Crystal & Symmetry & System & Theory & Remark & Result \\
\hline
olivine-type LiScSiO$_4$ & - & at a temperature of 300 K & DFT-r2SCAN & - & heat capacity weighted anharmonic linewidth percent of frequency 2.7 \\
Al5 W1 & P6$_3$22 & CB electrons & HSE06 + SOC & - & Seebeck coefficient at 600 K (doping 1e+19 per cm³) 0 μV/K \\
Sr2Mg6Au3 & P-62m & - & DFT-r2SCAN & - & quadrupole coupling size (Au) 116 MHz; highest NQR line (Au) 59.5 MHz \\
Ir1 Sc3 Zn8 & R3m & - & DFT-r2SCAN & - & field gradient Vzz (Ir) 1.33 ×10²¹ V/m²; field gradient's asymmetry (Ir) 0.00; quadrupole coupling size (Ir) 26.3 MHz; highest NQR line (Ir) 13.2 MHz \\
Fe1 Mg2 Rh3 & P4/mmm & - & r2SCAN + SOC & - & orbital moments (spins along c, Fe) 0.057 μB; orbital moments (spins along a, Fe) 0.058 μB \\
As1 Cd1 In1 S1 & R3m & Cd vacancy & DD-RSH-CAM & further charges may be stable & transition level above valence band (-1/-2) 0.56 eV; transition level below conduction band (-1/-2) 0.53 eV \\
TiO$_2$ (110) [P4$_2$/mnm] grown on Si (111) & - & - & r2SCAN+rVV10 & - & work of separation 1.61 J/m²; interface dipole 0.05 eV \\
Nb1 O6 Ta1 V1 & P$\bar{3}$1c & - & r2SCAN + SOC & - & magnetic anisotropy constant 0.0079 MJ/m³; magnetic anisotropy energy 0.0049 meV per magnetic atom \\
Ag1 Mn1 O3 & Im$\bar{3}$ & - & DFT-r2SCAN & - & Curie Weiss temperature -61 K \\
non-crystalline Ta$_2$O$_5$ & - & Ag atom occupying a Ta site, site-to-site average & DFT-r2SCAN & the same calculation in HSE06 failed its lab check; a learned potential made the glass & transition level above valence band (-1/-2) 1.05 eV; transition level above valence band (-2/-3) 1.46 eV; transition level above valence band (-3/-4) 1.87 eV; transition level above valence band (-1/-3) 1.25 eV; transition level above valence band (-2/-4) 1.67 eV; transition level above valence band (-1/-4) 1.46 eV \\
Au4 Fe1 & I4/mmm & - & r2SCAN + SOC & - & magnetic anisotropy constant 0.73 MJ/m³; magnetic anisotropy energy 0.38 meV per magnetic atom; magnetic anisotropy field 4.1 T; magnetic hardness parameter 2.14; bound on the energy product 40 kJ/m³ \\
junction between GaSb and InAsSb (31.25% Sb) on InAs(001) & - & - & HSE06 + SOC & - & electron barrier from the first layer into the second -0.752 eV; theoretical second layer's gap 0.099 eV \\
quadruple perovskite SrCu$_3$Sn$_4$O$_{12}$ & - & at a temperature of 600 K & DFT-r2SCAN & - & median free path (heat carriers) 39 nm; median lifetime (heat carriers) 8.2 ps \\
Fe2 In1 La2 & P4/mbm & - & r2SCAN + SOC & - & orbital moments (spins along c, La) -0.016 μB; orbital moments (spins along c, Fe) 0.049 μB; orbital moments (spins along a, La) -0.019 μB; orbital moments (spins along a, Fe) 0.050 μB \\
Fe deposited on Si (110) & - & - & DFT-r2SCAN & - & interface energy 0.23 J/m² \\
Bi2 Ge2 S5 & P$\bar{3}$m1 & - & HSE06 + SOC & - & undoped Seebeck coefficient (300 K) 40 μV/K; undoped Seebeck coefficient (900 K) 43 μV/K \\
ZnGeP$_2$ (101) grown on CuGaSe$_2$ (101), fit 2 & - & - & r2SCAN+rVV10 & - & interface dipole -0.08 eV \\
HfSnO4 & Cmmm & Mn on Hf's site, in the growth that favours it most & r2SCAN with HSE06 band edges & further charges may be stable & formation energy with Fermi level in mid gap 0.63 eV \\
Au4 Hf1 In1 & C2/m & - & DFT-r2SCAN & - & field gradient's asymmetry (Hf) 0.07 \\
CuZn(OH)3Cl & P21/m & at 300 K & r2SCAN+rVV10 & - & four phonon percent of heat carrying phonons scattering 11; tunnelling percent of conductivity 7 \\
GdPdHg & P-62m & - & DFT-r2SCAN & - & quadrupole coupling size (Hg) 63.9 MHz; highest NQR line (Hg) 32.9 MHz \\
Rh1 Si1 Te1 & P2$_1$/c & - & r2SCAN + SOC & The undoped crystal's own electrons and holes change the coefficient by 10 μV/K or more up to 10¹⁸ per cm³ at 600 K and up to 10¹⁹ at 900 K, and the second set's often at heavier doping and lower temperature too. Those values hang on the gap, and on giving electrons and holes the same relaxation time. r2SCAN usually makes a gap too narrow. HSE06 gives these bands a gap of 0.95 eV & undoped Seebeck coefficient (300 K) 204 μV/K \\
Ba4 Pt1 & P2/m & - & r2SCAN+rVV10 & - & mean Bader basin volume (Ba) 53.7 Å³; mean Bader basin volume (Pt) 47.1 Å³ \\
Al4 Ba1 O7 & Pmn2$_1$ & - & DFT-r2SCAN & signs depend on the cell's orientation & second-harmonic coefficient (d33) -0.06 pm/V; second-harmonic coefficient (d31) -0.06 pm/V \\
Au1 O1 Rb1 & I4/mmm & - & DFT-r2SCAN & - & field gradient Vzz (Au) -43.5 ×10²¹ V/m²; field gradient's asymmetry (Au) 0.15 \\
Al3 Cr1 V4 & Pmmm & - & DFT-r2SCAN & - & energy above hull 81 meV/atom \\
Ca3 Ni4 Sn4 & I$\bar{4}$3m & - & DFT-r2SCAN & - & universal anisotropy index 0.55 \\
Co1 V7 & I4/mmm & - & r2SCAN + SOC & - & orbital moments (spins along c, Co) 0.040 μB; orbital moments (spins along a, Co) 0.041 μB \\
AlInAs$_2$ (001) [zincblende (100)]/ZnSnAs$_2$ (100) heterointerface, fit 3 & - & - & r2SCAN+rVV10 with dielectric-dependent hybrid r2SCAN band edges & not checked against measurements & valence offset (film less substrate) -0.39 eV; conduction offset (film less substrate) 0.57 eV \\
Fe1 Ni1 Pd1 Pt1 & I$\bar{4}$m2 & - & r2SCAN + SOC & - & magnetic anisotropy constant 1.88 MJ/m³; magnetic anisotropy energy 0.31 meV per magnetic atom; magnetic anisotropy field 4.4 T; magnetic hardness parameter 1.44; bound on the energy product 226 kJ/m³ \\
Ba3Rh2Hg2 & C2/m & - & DFT-r2SCAN & - & field gradient Vzz (Hg) -32.8 ×10²¹ V/m²; field gradient's asymmetry (Hg) 0.49; quadrupole coupling size (Hg) 307 MHz; highest NQR line (Hg) 159 MHz \\
Ag1 Au1 Ba1 Se2 & Cmme & - & r2SCAN+rVV10 & - & field gradient's asymmetry (Ba) 0.05 \\